DFT results

Crystal, Space group, Case, Functional, Remark, Result
amorphous 4:1:1 indium-gallium-zinc oxide, -, "O atom (bonded to 3 In and 1 Zn; 3.29 Å from the defect) at an O vacancy holding one H (charge +1; as H on metal; the missing O was bonded to 3 In; nearest metals In at 2.1 Å, In at 2.2 Å, In at 2.2 Å, In at 3.0 Å and In at 3.5 Å)", DFT (r2SCAN), such values missed their lab check; a learned potential made the glass, ¹⁷O quadrupole coupling C_Q (eQV_zz/h) -2.86 MHz; EFG asymmetry parameter η 0.32
clean Rh(111) surface, -, "band of the up-and-down vibration of H bonded to three Rh (one mode per cell) at the reacting site before the step F* + H* → HF (earlier: HF dissociates at a bond to H), in-plane cell area of 1.0 nm²", r2SCAN+rVV10, not checked against measurements, "infrared intensity I⊥ (per cell, field perpendicular to the surface plane) 0.4 km/mol"
amorphous 10:1:1 indium-gallium-zinc oxide, -, "In atom (bonded to 5 O; 2.22 Å from the defect) at an O vacancy (charge +2; the missing O was bonded to 2 In and 1 Zn; nearest metals Zn at 1.9 Å, In at 2.2 Å, In at 2.3 Å, In at 3.2 Å and In at 3.5 Å)", LAK on r2SCAN geometries, "such values missed their lab check, which had only other elements; a learned potential made the glass", ¹¹⁵In quadrupolar coupling constant C_Q 187 MHz
"fluorinated anatase TiO2(001), with 4.7 terminal F per nm², after adsorbing 4.7 HF per nm²", -, 1.28 nm² cell, r2SCAN+rVV10, "a rebuilt layer, which a real surface needn't reach; from a provisional projection", "mean F-Ti ICOHP for added fluorine bonded to 2 Ti -3.49 eV; ⟨ICOBI⟩(F–Ti), added F, CN_Ti = 2 0.40"
reaction Ru(Me-amd)2(CO)2* → Ru(Me-amd)2(CO)* + CO* on Ru(0001) precovered with 13.2 Al per nm², -, "1.59 nm² cell, Me-amd: N,N'-dimethylacetamidinate", RPBE//rev-vdW-DF2, the surface itself rearranges; the search may have missed a lower arrangement of the layer, apparent activation energy relative to the gas-phase reactant 3.02 eV
amorphous In2O3, -, "In atom (with a share of the trapped electrons; neighbours O at 2.06, 2.13, 2.19 and 2.29 Å; nearest metal In at 2.93 Å; 2.93 Å from the defect) at interstitial H (charge -1; as a hydroxyl; nearest metals In at 2.4 Å, In at 2.6 Å, In at 2.6 Å, In at 2.9 Å and In at 2.9 Å)", DFT (r2SCAN), "not checked against measurements; a learned potential made the glass; it may ionize in a larger cell; metals trap two of the electrons, and in HSE06 such forms are almost never as stable as charge +1; includes a lasting rearrangement of the glass; without the cell's charged background, about 0.2 eV higher per unit of positive charge; with the core hole its sign may differ", "In 1s XPS binding energy shift (initial-state approximation) referenced to the mean of all In sites in the defect-free film 0.25 eV; In 1s binding energy shift without final-state effects, relative to the same atom in the absence of the defect 0.35 eV"
Ir in place of one Rh atom 2.3 Å below the Al/Rh-terminated RhAl(110) surface, -, -, rev-vdW-DF2, this method missed its lab check on pure metals, Ir-for-Rh substitution energy vs. solid iridium and rhodium 0.29 eV
WZ ZnO(0001) between N-terminated MoN(0001) plates with no voltage across them, -, "8 cation layers thick, NiAs-type MoN strained to match the film, single domain with abrupt interfaces, layers numbered along the polarization direction", r2SCAN+rVV10, not checked against measurements; an electrode reconstructed, layer-resolved out-of-plane cation–anion polar shift (cation layer 7) 0.62 Å; layer-resolved out-of-plane cation–anion polar shift (cation layer 8) 0.68 Å
Al, Fm-3m, "H-H pair (interstitial H), 108-site supercell, 1.93 Å apart, sharing 3 host neighbours, one H beside 4 Al, one H beside 6 Al", PBEsol on rescaled r2SCAN geometries, not checked against measurements, binding energy (positive for attraction) -0.040 eV
interstitial H near the interface of Al2O3 on As-terminated GaAs(001), -, "8.8 Å into the GaAs from interface 1, the upper As-terminated (001) face of GaAs against Al2O3, bonded to 1 As + 1 Ga at charge +1, bonded to 1 Ga at charge -1", TASK, one site in one model; a metastable level in HSE06; the same calculation in HSE06 missed its lab check, thermodynamic charge transition level ε(+1/0) referenced to the GaAs valence band maximum 1.21 eV; thermodynamic charge transition level ε(0/-1) referenced to the GaAs valence band maximum 0.24 eV
amorphous Ga-Zn oxide (Ga:Zn = 1:1), -, "O atom (bonded to 1 Ga and 2 Zn at 1.84 to 1.96 Å) (the lower in coupling of 2 such), defect-free, quenched sample 5", DFT (r2SCAN), such values missed their lab check; a learned potential made the glass, ¹⁷O quadrupole coupling C_Q (eQV_zz/h) 4.91 MHz; EFG asymmetry parameter η 0.49
niobium monocarbide (NbC), Fm-3m, Hf replacing Nb (Hf_Nb), PBEsol on r2SCAN geometries, not checked against measurements; the ideal crystal is unstable in this method, heat of solution of hafnium (references: bulk Hf and bulk Nb) -0.82 eV
"OH/H-terminated AlN(10-10) (one OH on each surface Al, one H on each surface N)", -, "band of the N-H stretch of weakly hydrogen-bonded NH bonded to three Al (the higher in wavenumber of 2 such; one mode per cell) at the reacting site after the step O-H* + MoO2Cl2 → O-MoO2Cl* + HCl, in-plane cell area of 0.9 nm²", r2SCAN+rVV10, the product may have lower forms, harmonic wavenumber 3384 1/cm; harmonic band position after H → D exchange 2469 1/cm
amorphous In-Zn-O with In:Zn = 5:1, -, "In atom (bonded to 6 O at 2.07 to 2.38 Å), melt-quench model no. 4, without defects", HSE06 on r2SCAN geometries, "such values missed their lab check, which had only other elements; a learned potential made the glass", ¹¹⁵In quadrupolar coupling constant C_Q 199 MHz
the gas-phase dissociative ionization e⁻ + Sb(NEtMe)2(OH) → Sb(NEtMe)2⁺ + OH + 2 e⁻, -, -, PBE0-D3(BJ)//ωB97X-D3(BJ), not checked against measurements, thermodynamic threshold energy at 0 K 9.41 eV
amorphous Ga-Zn oxide (Ga:Zn = 1:5), -, metal with a share of the trapped electrons at an O vacancy (charge 0), HSE06 ΔSCF on r2SCAN geometries, not checked against measurements; a learned potential made the glass, "average Ga 2p binding energy shift for 17 sites occupied by Ga, with respect to the Ga average in the defect-free film -0.36 eV; lowest Ga 2p binding energy shift among 17 Ga sites with respect to the Ga average in the defect-free film -0.90 eV; highest gallium 2p binding-energy shift among the 17 sites occupied by gallium, with that element's mean in the defect-free film taken as zero 0.08 eV; Ga 2p XPS BE shift variability between sites where the probed atom is Ga (1 SD, n = 17) 0.30 eV"